Crystal & Case & Functional & ⁶⁹Ga quadrupole coupling constant [MHz] & Voronoi atomic spin population ρ [electrons] \\
\hline
alpha-GaN & pair made of a Mn dopant on a Ga site and a Si dopant on a Ga site (Mn_{Ga}–Si_{Ga}), charge 0, spin 5/2, about Cs symmetry, nucleus: Ga with 4 N at 1.90 to 1.96 Å, 3.19 Å from the atom with the most spin, mean of 2 alike & PBEsol on HSE06 geometries & -10.2 & 0.015 \\